First-principles data

3C-SiC, interstitial platinum atom (Pt_{i})
functional: G₀W₀@r²SCAN + r²SCAN relaxation energies
remark: a lower state may be missing; spin-orbit coupling matters here, and is left out; less sure for a partly filled d or f shell; not converged with the cell's size; not checked against measurements
(+/2+) defect level above the top of the valence band: 0.95 eV
(0/+) defect level above the top of the valence band: 1.34 eV

o-HfO2 in Pca2_1, #29, boron incorporated on the hafnium sublattice (B_{Hf})
functional: r²SCAN with HSE06 band edges + a polaron self-interaction correction
remark: a charge may not be stable; the host's gap may be too narrow; the carriers probably lie mostly on the host's atoms; this method missed its lab check
(0/+) defect level above the top of the valence band: 0.98 eV
(0/+) defect level below the bottom of the conduction band: 5.10 eV
(-/0) defect level above the top of the valence band: 1.18 eV
(-/0) defect level below the bottom of the conduction band: 4.91 eV